HfGeO4 in P4/nbm, #125 | DSH | calculated widest gap near the Fermi level 7.145 eV | calculated gap between filled and empty levels 7.145 eV
GeAs2Te4 in R-3m, Si substituting for Ge, 1 in 4 | hybrid DFT (HSE06) | calculated widest gap near the Fermi level 0.444 eV | calculated gap between filled and empty levels 0.444 eV
CN in Pnnm, #58, Be substituting for N (Be_N), with 6.25% beryllium | DD-PBE0 | calculated widest gap near the Fermi level 2.629 eV | calculated gap between filled and empty levels 1.437 eV | net spin moment of the cell 1 μB | largest spin moment on one atom 0.193 μB
Al6P5Sb in P3m1, #156 | hybrid DFT (HSE06) | calculated widest gap near the Fermi level 0.495 eV | calculated gap between filled and empty levels 0.495 eV